Relaxed structures from a DFT study of these cases:
- HfCl4 adsorbed on a full inhibitor layer of isopropanol (bound by iPrOH → C3H7O* + ½ H2; 3.4 per nm²) on bare Cu(111)
- the reaction HfCl4 → HfCl3* + Cl* at a full inhibitor layer of isopropanol (bound by iPrOH → C3H7O* + ½ H2; 3.4 per nm²) on bare Cu(111)
- the reaction [C3H7O]* + HfCl4 → Cl* + [C3H7O]HfCl3 at a full inhibitor layer of isopropanol (bound by iPrOH → C3H7O* + ½ H2; 3.4 per nm²) on bare Cu(111)
- HfCl4 adsorbed on a full inhibitor layer of isopropanol (bound by iPrOH → C3H7O* + ½ H2; 3.4 per nm²), less one molecule per cell, on bare Cu(111)
- the reaction HfCl4 → HfCl3* + Cl* at a full inhibitor layer of isopropanol (bound by iPrOH → C3H7O* + ½ H2; 3.4 per nm²), less one molecule per cell, on bare Cu(111)

They can include metastable forms and reference structures, such as a clean host or a free molecule. Learned potentials proposed many of the starting structures, and made any amorphous part.

A slab (C12Cl4Cu108H28HfO4), relaxed in r2SCAN+rVV10 with the first 54 atoms held:
157
Lattice="13.0813 0 0 -6.5407 11.3288 0 0 0 25" pbc="T T F"
Cu 2.907 0 6
Cu 7.267 0 6
Cu 11.628 0 6
Cu 0.727 1.259 6
Cu 5.087 1.259 6
Cu 9.448 1.259 6
Cu -1.454 2.518 6
Cu 2.907 2.518 6
Cu 7.267 2.518 6
Cu 0.727 3.776 6
Cu 5.087 3.776 6
Cu 9.448 3.776 6
Cu -1.454 5.035 6
Cu 2.907 5.035 6
Cu 7.267 5.035 6
Cu -3.634 6.294 6
Cu 0.727 6.294 6
Cu 5.087 6.294 6
Cu -1.454 7.553 6
Cu 2.907 7.553 6
Cu 7.267 7.553 6
Cu -3.634 8.811 6
Cu 0.727 8.811 6
Cu 5.087 8.811 6
Cu -5.814 10.07 6
Cu -1.453 10.07 6
Cu 2.907 10.07 6
Cu 1.454 0 8.056
Cu 5.814 0 8.056
Cu 10.174 0 8.056
Cu -0.727 1.259 8.056
Cu 3.634 1.259 8.056
Cu 7.994 1.259 8.056
Cu 1.454 2.518 8.056
Cu 5.814 2.518 8.056
Cu 10.174 2.518 8.056
Cu -0.727 3.776 8.056
Cu 3.634 3.776 8.056
Cu 7.994 3.776 8.056
Cu -2.907 5.035 8.056
Cu 1.454 5.035 8.056
Cu 5.814 5.035 8.056
Cu -0.727 6.294 8.056
Cu 3.634 6.294 8.056
Cu 7.994 6.294 8.056
Cu -2.907 7.553 8.056
Cu 1.454 7.553 8.056
Cu 5.814 7.553 8.056
Cu -5.087 8.811 8.056
Cu -0.727 8.811 8.056
Cu 3.634 8.811 8.056
Cu -2.907 10.07 8.056
Cu 1.454 10.07 8.056
Cu 5.814 10.07 8.056
Cu 6.535 1.242 10.136
Cu 10.916 1.217 10.093
Cu 2.161 1.252 10.091
Cu -0.012 2.516 10.135
Cu 4.357 2.482 10.132
Cu 8.704 2.505 10.05
Cu 2.166 3.761 10.122
Cu 6.554 3.777 10.122
Cu 10.893 3.75 10.078
Cu 0.001 5.024 10.099
Cu 4.335 5.015 10.095
Cu 8.711 5.023 10.107
Cu -2.204 6.277 10.092
Cu 2.169 6.264 10.098
Cu 6.551 6.279 10.105
Cu 0.009 7.527 10.096
Cu 8.71 7.533 10.089
Cu 4.364 7.552 10.098
Cu -2.172 8.815 10.087
Cu 2.179 8.802 10.078
Cu 6.541 8.784 10.121
Cu -4.383 10.068 10.11
Cu -0.014 10.075 10.105
Cu 4.366 10.067 10.117
Cu -2.184 11.327 10.118
Cu 2.142 11.304 10.087
Cu 6.52 11.319 10.138
Cu 9.433 1.224 12.04
Cu 0.669 1.258 12.142
Cu 2.949 2.521 12.136
Cu 9.445 3.718 12.105
Cu 5.105 3.768 12.112
Cu -1.498 5.001 12.092
Cu -3.566 6.271 12.141
Cu 5.073 6.265 12.084
Cu -1.456 7.528 12.084
Cu 2.898 7.565 12.091
Cu -3.618 8.798 12.08
Cu 0.736 8.79 12.085
Cu -1.492 9.991 12.146
Cu 2.875 10.055 12.124
Cu -3.653 11.308 12.12
Cu 5.092 1.29 12.213
Cu 7.3 2.512 12.167
Cu 11.547 2.494 12.179
Cu 0.629 3.738 12.169
Cu 2.976 5.033 12.171
Cu 7.243 4.977 12.212
Cu 0.686 6.346 12.169
Cu 7.267 7.553 12.164
Cu 5.043 8.735 12.151
Cu -5.754 10.046 12.154
Cu 11.543 0.041 12.304
Cu 0.792 11.32 12.262
O 1.447 5.021 13.459
O 8.075 6.274 13.526
O 5.876 9.949 13.5
O -0.786 11.204 13.538
Cl 1.967 1.613 14.019
Hf 9.277 1.851 14.461
H -2.696 7.011 14.694
H 4.939 7.702 14.681
H -1.086 8.766 14.703
H 0.618 9.277 14.666
C 1.433 5.079 14.899
H -0.709 5.294 14.938
C 8.451 6.078 14.903
H 6.994 8.955 14.888
C 6.06 9.532 14.875
C -0.802 10.881 14.946
H 8.914 5.085 14.953
H 3.581 5.267 15.004
H 0.187 6.823 15.01
H 2.701 6.808 14.985
H -2.927 10.53 14.973
Cl 7.222 2.812 15.068
H 3.96 9.124 15.075
C -0.352 9.45 15.143
H -3.99 8.123 15.177
H 1.431 4.041 15.251
H 6.417 5.523 15.348
C -3.596 7.11 15.308
C 4.91 8.626 15.266
H 6.449 0.226 15.431
H 4.085 0.843 15.439
C 0.174 5.785 15.352
C 2.689 5.783 15.369
H 0.521 0.018 15.455
Cl 11.047 2.958 15.51
C -2.181 11.121 15.516
Cl 2.578 11.204 15.689
H 11.861 0.021 15.772
C 7.226 6.104 15.793
C 6.22 10.736 15.776
H 6.881 7.125 15.948
H -0.254 9.218 16.207
H 4.954 8.363 16.326
H 0.091 5.776 16.441
H -3.315 6.98 16.356
H 2.731 5.822 16.46
H -2.21 10.83 16.569
H 7.461 5.67 16.768
H 6.403 10.407 16.802

A slab (C12Cl4Cu108H28HfO4), relaxed in r2SCAN+rVV10 with the first 54 atoms held:
157
Lattice="13.0813 0 0 -6.5407 11.3288 0 0 0 25" pbc="T T F"
Cu 2.907 0 6
Cu 7.267 0 6
Cu 11.628 0 6
Cu 0.727 1.259 6
Cu 5.087 1.259 6
Cu 9.448 1.259 6
Cu -1.454 2.518 6
Cu 2.907 2.518 6
Cu 7.267 2.518 6
Cu 0.727 3.776 6
Cu 5.087 3.776 6
Cu 9.448 3.776 6
Cu -1.454 5.035 6
Cu 2.907 5.035 6
Cu 7.267 5.035 6
Cu -3.634 6.294 6
Cu 0.727 6.294 6
Cu 5.087 6.294 6
Cu -1.454 7.553 6
Cu 2.907 7.553 6
Cu 7.267 7.553 6
Cu -3.634 8.811 6
Cu 0.727 8.811 6
Cu 5.087 8.811 6
Cu -5.814 10.07 6
Cu -1.453 10.07 6
Cu 2.907 10.07 6
Cu 1.454 0 8.056
Cu 5.814 0 8.056
Cu 10.174 0 8.056
Cu -0.727 1.259 8.056
Cu 3.634 1.259 8.056
Cu 7.994 1.259 8.056
Cu 1.454 2.518 8.056
Cu 5.814 2.518 8.056
Cu 10.174 2.518 8.056
Cu -0.727 3.776 8.056
Cu 3.634 3.776 8.056
Cu 7.994 3.776 8.056
Cu -2.907 5.035 8.056
Cu 1.454 5.035 8.056
Cu 5.814 5.035 8.056
Cu -0.727 6.294 8.056
Cu 3.634 6.294 8.056
Cu 7.994 6.294 8.056
Cu -2.907 7.553 8.056
Cu 1.454 7.553 8.056
Cu 5.814 7.553 8.056
Cu -5.087 8.811 8.056
Cu -0.727 8.811 8.056
Cu 3.634 8.811 8.056
Cu -2.907 10.07 8.056
Cu 1.454 10.07 8.056
Cu 5.814 10.07 8.056
Cu 2.161 1.246 10.089
Cu 6.533 1.242 10.129
Cu 10.913 1.216 10.093
Cu -0.015 2.511 10.123
Cu 4.36 2.477 10.123
Cu 8.703 2.499 10.052
Cu 10.896 3.749 10.069
Cu 2.168 3.757 10.111
Cu 6.556 3.776 10.119
Cu -0.003 5.023 10.095
Cu 4.332 5.013 10.091
Cu 8.708 5.025 10.099
Cu -2.208 6.274 10.093
Cu 2.164 6.261 10.098
Cu 6.546 6.277 10.1
Cu 0.007 7.521 10.1
Cu 8.708 7.533 10.086
Cu 4.36 7.551 10.094
Cu -2.172 8.811 10.088
Cu 2.174 8.798 10.075
Cu 6.539 8.783 10.116
Cu -4.382 10.067 10.112
Cu -0.015 10.069 10.102
Cu 4.364 10.067 10.108
Cu -2.187 11.321 10.123
Cu 2.145 11.304 10.088
Cu 6.518 11.315 10.126
Cu 9.435 1.223 12.059
Cu 0.661 1.259 12.131
Cu 2.947 2.516 12.119
Cu 0.632 3.727 12.142
Cu 9.445 3.726 12.078
Cu 5.102 3.766 12.1
Cu -1.501 5.002 12.091
Cu -3.574 6.27 12.145
Cu 5.067 6.264 12.081
Cu -1.458 7.52 12.089
Cu 2.893 7.553 12.088
Cu 5.034 8.734 12.139
Cu -3.619 8.794 12.079
Cu 0.732 8.774 12.089
Cu -5.763 10.043 12.147
Cu 2.872 10.044 12.107
Cu -3.655 11.303 12.138
Cu 5.096 1.289 12.209
Cu 7.301 2.514 12.176
Cu 11.548 2.498 12.176
Cu 2.974 5.026 12.169
Cu 7.241 4.982 12.202
Cu 0.682 6.326 12.187
Cu 7.256 7.561 12.157
Cu -1.492 9.98 12.159
Cu 0.794 11.313 12.226
Cu 11.539 0.044 12.297
O 1.455 4.964 13.464
O 8.048 6.298 13.518
O 5.855 9.961 13.487
O -0.754 11.207 13.521
Cl 2.06 1.471 13.991
Hf 9.357 2.065 14.446
H 0.814 9.383 14.607
H -2.793 7.149 14.725
H 4.748 7.807 14.679
H -0.851 8.773 14.744
C 1.449 4.889 14.905
C 8.383 6.154 14.911
H 6.878 8.922 14.903
C 5.987 9.559 14.869
C -0.673 10.913 14.934
Cl 7.218 2.896 14.979
H 3.46 4.111 14.978
H 8.878 5.181 15.005
H -0.397 5.992 15.021
H 3.347 5.876 15.125
H -4.135 8.227 15.145
H 3.858 9.29 15.06
C -0.141 9.511 15.131
H -2.772 10.464 15.099
H 0.992 3.927 15.169
H 1.067 6.983 15.185
H 6.353 5.543 15.304
C -3.711 7.232 15.315
C 4.775 8.735 15.26
H 6.573 0.302 15.36
C 2.877 4.929 15.409
C 0.609 6.025 15.447
H 4.187 0.811 15.492
Cl 11.059 3.312 15.468
H -5.94 11.274 15.46
C -2.025 11.105 15.58
H 11.938 0.141 15.685
Cl 9.245 0.162 15.792
C 7.13 6.157 15.763
C 6.224 10.764 15.751
H 6.745 7.167 15.891
H 0.03 9.308 16.192
H 4.799 8.477 16.322
H -3.452 7.14 16.373
H 2.906 4.84 16.497
H 0.524 5.963 16.535
H -1.975 10.845 16.64
H 7.348 5.747 16.751
H 6.32 10.45 16.793
